First-principles data

r²SCAN predicts that ordered Al0.25Ga0.75Bi (space group #215) has a calculated Eg of 0.00 eV.

r²SCAN predicts that hexagonal CdSe (-2.4% biaxial strain in the (0001) plane) has a calculated Eg of 1.03 eV. As measured, unstrained CdSe (P63mc) has a band gap of 1.7 eV (300 K).

LDA predicts that delta′-NNb (space group #194) (+2% uniaxial strain along [0001], other dimensions held) has a calculated Eg of 0.00 eV. Measurements on unstrained NNb (phase not stated) find a band gap of 0 eV (a metal, no gap).

rVV10 predicts that TaZr2SnSe3S5 (space group P3m1) (on the lattice of TaMo2SnSe3S5) has a calculated Eg of 0.00 eV.